[MACE-MPA-0+D3(BJ) (machine-learned potential)] KHO [#14], V_{O}[0], 24-atom supercell, referenced to the pure elements: formation enthalpy = 4.27 eV
[r²SCAN+D4] CuSeO₄ [#15], Heᵢ[0], 36-atom supercell, referenced to the pure elements (remark: doubtful: it includes the strain energy of another functional's geometry): formation enthalpy = 0.23 eV
[GGA-PBEsol] Pd₃Pt₄ [#71], V_{Pt}[0] (next to 5 Pd and 7 Pt), Pd-rich limit, 35-atom supercell: formation enthalpy = 1.21 eV
[HSE06 hybrid DFT] AuSnAs [P1], neutral Sn-on-As antisite, 36-atom cell, from the pure elements (remark: doubtful: it includes the strain energy of another functional's geometry): formation enthalpy = 0.60 eV